Calculated properties

amorphous HfO2 with 6.7 OH per 100 Å² of surface, (cyclopentadienyl)tris(dimethylamido)zirconium adsorbed on a full inhibitor layer of (dimethylamino)trimethylsilane (bound by SiMe3(NMe2) + H* → SiC3H9* + C2H7N; 2.5 per nm²), less one molecule per cell,, A = 1.19 nm² per cell / transition-state theory on HSE06-D3(BJ)//r2SCAN+rVV10 (remark: not checked against measurements; one patch of a glass that a learned potential made; with estimated vibrations) / Arrhenius activation energy of molecular desorption (250 °C): 1.20 eV / log10 of the rate constant of molecular desorption in s⁻¹ (150 °C): 4.7 / log10 of the rate constant of molecular desorption in s⁻¹ (250 °C): 7.4 / log10 of the rate constant of molecular desorption in s⁻¹ (350 °C): 9.3
clean W(110), tetrakis(dimethylamido)hafnium adsorbed on a full inhibitor layer of tris(dimethylamino)(methyl)silane (bound by SiMe(NMe2)3 → SiC5H15N2* + C2H6N*; 1.3 per nm²), less one molecule per cell,, cell footprint 1.48 nm², gas pressure set to 10 Pa / transition-state theory on optB88-vdW//r2SCAN+rVV10 (remark: not checked against measurements; with estimated vibrations) / log10 of the equilibrium fractional coverage by the intact molecule, ignoring reactions (250 °C): -2.5
clean Cu(111), TiI4 adsorbed on a full inhibitor layer of butanethiol (bound by BuSH → C4H9S* + ½ H2; 6.1 per nm²), less one molecule per cell,, A = 1.48 nm² per cell / rev-vdW-DF2//r2SCAN+rVV10 (remark: not checked against measurements) / molecular adsorption energy (negative if bound): -0.77 eV
TiN(100) (clean surface), reaction [C2H6N]* + Ru(EtCp)(NC4H4) → EtCp* + [C2H6N]Ru(NC4H4) (Ru(EtCp)(NC4H4) = (ethylcyclopentadienyl)(pyrrolyl)ruthenium) at a full inhibitor layer of bis(dimethylamino)dimethylsilane (bound by SiMe2(NMe2)2 → SiC4H12N* + C2H6N*; 1.1 per nm²), A = 1.78 nm² per cell / r2SCAN+rVV10 (remark: not checked against measurements; from a constrained structure, not a true saddle; its electronic state is in doubt) / activation barrier (from the adsorbed state): 3.81 eV
amorphous MoO3, OH coverage 4.1 nm⁻² (native MoOx model), reaction [C4H10O3P]* + Ru(tmm)(CO)3 → [C4H10O3P]Ru(tmm)(CO)2* + CO (Ru(tmm)(CO)3 = tricarbonyl(trimethylenemethane)ruthenium) at a full inhibitor layer of butylphosphonic acid (bound by BuPO3H2 + OH* → PC4H10O3* + H2O; 3.4 per nm²), less one molecule per cell,, A = 1.46 nm² per cell / HSE06-D3(BJ)//r2SCAN+rVV10 (remark: not checked against measurements; a structure isn't fully relaxed; from a constrained structure, not a true saddle; its electronic state is in doubt; may be too low, as electrons probably enter the slab's coarsely sampled conduction band; one patch of a glass that a learned potential made; the reference layer relaxed to a lower form) / transition-state energy (relative to the separated reactants): 1.44 eV / activation barrier (from the adsorbed state): 2.04 eV
Ru(0001) surface covered by disordered RuO2 with 3.8 OH/nm² (Ru native-oxide model), reaction C3H9OSi* + H* → C3H10OSi at a full inhibitor layer of (dimethylamino)trimethylsilane (bound by SiMe3(NMe2) + H* → SiC3H9* + C2H7N; 2.5 per nm²), A = 1.57 nm² per cell / transition-state theory on rev-vdW-DF2//r2SCAN+rVV10 (remark: r2SCAN+rVV10 missed its lab check on layers' densities and losses; its electronic state is in doubt; one patch of a glass that a learned potential made) / Arrhenius activation energy of the forward reaction (250 °C): 0.48 eV / log10 of the rate constant of the forward reaction in s⁻¹ (250 °C): 8.7 / log10 of the reverse rate constant in s⁻¹ (250 °C): 10.2 / Arrhenius activation energy of desorption of the gaseous product (250 °C): 1.28 eV / log10 of the rate constant of desorption of the gaseous product in s⁻¹ (250 °C): 6.4
a-Si3N4 with an areal density of 4.3 per nm² for NH2 and 4.3 per nm² for NH, tris(acetylacetonato)rhodium adsorbed, A = 2.33 nm² per cell / HSE06-D3(BJ)//r2SCAN+rVV10 (remark: not checked against measurements; one patch of a glass that a learned potential made; the slab has a lower form) / molecular adsorption energy (negative if bound): -1.22 eV
clean Co(0001), reaction CoCp(CO)2 → C7H4CoO2* + H* (by C-H scission; CoCp(CO)2 = dicarbonyl(cyclopentadienyl)cobalt), cell footprint 0.84 nm², gas pressure set to 10 Pa / transition-state theory on optB88-vdW//r2SCAN+rVV10 (remark: r2SCAN+rVV10 missed its lab check on sticking probabilities; assumes that the H is carried off; other bonds change too; with estimated vibrations) / log10 of the net rate per site in s⁻¹, ignoring competing reactions (150 °C): 3.2 / log10 of the net rate per site in s⁻¹, ignoring competing reactions (250 °C): 4.2 / log10 of the net rate per site in s⁻¹, ignoring competing reactions (350 °C): 4.2 / log10 of the net rate per site in s⁻¹, ignoring competing reactions (450 °C): 4.2
clean Mo(110), reaction [C6H12BO2]* + MoO2Cl2 → Cl* + [C6H12BO2]MoO2Cl* at a full inhibitor layer of pinacolborane (bound by HBpin → BC6H12O2* + ½ H2; 2.6 per nm²), A = 1.54 nm² per cell / optB88-vdW//r2SCAN+rVV10 (remark: not checked against measurements) / reaction energy (from the separated reactants to the adsorbed products): -3.58 eV
methylated amorphous SiO2 with 2.8 Si-CH3/nm² and 1.4 OH/nm² (model of SiOCH), reaction O-H* + Si(nBu)(OH)3 → O-Si(nBu)(OH)2* + H2O (Si(nBu)(OH)3 = butyltrihydroxysilane), cell footprint 1.45 nm², gas pressure set to 10 Pa / transition-state theory on HSE06-D3(BJ)//r2SCAN+rVV10 (remark: r2SCAN+rVV10 missed its lab check on sticking probabilities; one patch of a glass that a learned potential made; the slab may have a lower form) / log10 of the net rate per site in s⁻¹, ignoring competing reactions (150 °C): -7.8 / log10 of the net rate per site in s⁻¹, ignoring competing reactions (250 °C): -7.1 / log10 of the net rate per site in s⁻¹, ignoring competing reactions (350 °C): -6.6 / log10 of the net rate per site in s⁻¹, ignoring competing reactions (450 °C): -6.2
clean NiSi(010) facet (space group No. 62 in the Pnma setting, shortest lattice vector b), reaction Ru(dmbd)(CO)3 → C9H9O3Ru* + H* (by C-H scission; Ru(dmbd)(CO)3 = tricarbonyl(2,3-dimethylbutadiene)ruthenium), A = 1.13 nm² per cell / optB88-vdW//r2SCAN+rVV10 (remark: not checked against measurements; the slab has a lower form) / reaction energy (from the separated reactants to the adsorbed products, with the surface annealed): -1.60 eV
Si(100)-(2×1), with one Cl on each dimer atom, reaction Cl* + Si3H8 → H* + SiH(SiH3)2Cl, 1.18 nm² cell, gas at 10 Pa / transition-state theory on ωB97M-V//r2SCAN+rVV10 (remark: r2SCAN+rVV10 missed its lab check on sticking probabilities; with estimated vibrations) / log10 of the net rate per site in s⁻¹, ignoring competing reactions (150 °C): -17.4 / log10 of the net rate per site in s⁻¹, ignoring competing reactions (250 °C): -14.2 / log10 of the net rate per site in s⁻¹, ignoring competing reactions (350 °C): -12.0 / log10 of the net rate per site in s⁻¹, ignoring competing reactions (450 °C): -10.4
bare C54-TiSi2(001) slab, reaction HfCp(OMe)3 → Hf(C5H5)(OMe)2* + OMe* (HfCp(OMe)3 = (cyclopentadienyl)trimethoxohafnium), cell footprint 1.57 nm², gas pressure set to 10 Pa / transition-state theory on rev-vdW-DF2//r2SCAN+rVV10 (remark: this method missed its lab check on sticking probabilities; other bonds change too; the product can fall back, so it assumes a further step that takes 1 s; the slab has a lower form) / log10 of the net rate per site in s⁻¹, ignoring competing reactions (150 °C): 0.9 / log10 of the net rate per site in s⁻¹, ignoring competing reactions (250 °C): 0.9 / log10 of the net rate per site in s⁻¹, ignoring competing reactions (350 °C): 0.8 / log10 of the net rate per site in s⁻¹, ignoring competing reactions (450 °C): 0.8
Si0.5Ge0.5(100) with OH on the Si end and H on the Ge end of each dimer, placed on alternate sides of the row, reaction Ge-H* + Ru(tmm)(CO)3 → Ge-Ru(CO)3(tmm·H)* (Ru(tmm)(CO)3 = tricarbonyl(trimethylenemethane)ruthenium) at a full inhibitor layer of (dimethylamino)trimethylsilane (bound by SiMe3(NMe2) + H* → SiC3H9* + C2H7N; 3.3 per nm²), less one molecule per cell,, cell footprint 1.22 nm², gas pressure set to 10 Pa / transition-state theory on rev-vdW-DF2//r2SCAN+rVV10 (remark: not checked against measurements; from a constrained structure, not a true saddle; one random arrangement of the alloy; the product can fall back, so it assumes a further step that takes 1 s; with estimated vibrations) / log10 of the net rate per site in s⁻¹, ignoring competing reactions (150 °C): -28.1 / log10 of the net rate per site in s⁻¹, ignoring competing reactions (250 °C): -25.5 / log10 of the net rate per site in s⁻¹, ignoring competing reactions (350 °C): -23.7
(0001) surface of wurtzite CoO bearing 5.7 bridging OH groups per square nanometre, representing cobalt native oxide, reaction O-H* + HfCl4 → O-HfCl3* + HCl at a full inhibitor layer of (dimethylamino)trimethylsilane (bound by SiMe3(NMe2) + H* → SiC3H9* + C2H7N; 2.8 per nm²), less one molecule per cell,, A = 1.40 nm² per cell / HSE06-D3(BJ)//r2SCAN+rVV10 (remark: not checked against measurements) / reaction energy (from the separated reactants to the separated products): -2.06 eV
bare Ru(0001), reaction HfCl4 → HfCl3* + Cl* at a full inhibitor layer of 1,3-diisopropylimidazol-2-ylidene (bound by IiPr → C9H15N2* + ½ H2; 1.9 per nm²), less one molecule per cell,, 1.57 nm² cell / r2SCAN+rVV10 / reacting Hf-Cl distance at the transition state: 3.73 Å / reacting Hf-Ru distance at the transition state: 3.32 Å / reacting Cl-Ru distance at the transition state: 2.87 Å